Simulation summary

Heusler LiIrGa₂ | anisotropic Eliashberg theory in PBEsol, with spin-orbit coupling | superconducting temperature by anisotropic Eliashberg theory, with spin-orbit coupling 3.9 K
Li₃MgPb₄ (Im3̄m, cubic) | anisotropic Eliashberg theory in PBEsol, with spin-orbit coupling | superconducting temperature by anisotropic Eliashberg theory, with spin-orbit coupling 4.0 K
LiLuTl2 (P4/mmm) | anisotropic Eliashberg theory in PBEsol, with spin-orbit coupling | superconducting temperature by anisotropic Eliashberg theory, with spin-orbit coupling 0.5 K
Th₂Pb (I4/mcm, tetragonal) | anisotropic Eliashberg theory in PBEsol, with spin-orbit coupling | superconducting temperature by anisotropic Eliashberg theory, with spin-orbit coupling 0.0 K
PbNbS2 (P-6m2) | anisotropic Eliashberg theory in PBEsol, with spin-orbit coupling | superconducting temperature by anisotropic Eliashberg theory, with spin-orbit coupling 0.9 K
ThPb₃ (Pm3̄m, cubic) | anisotropic Eliashberg theory in PBEsol, with spin-orbit coupling | superconducting temperature by anisotropic Eliashberg theory, with spin-orbit coupling 3.0 K
LiPdTl₂ (Fm3̄m, cubic) | anisotropic Eliashberg theory in PBEsol, with spin-orbit coupling | superconducting temperature by anisotropic Eliashberg theory, with spin-orbit coupling 1.2 K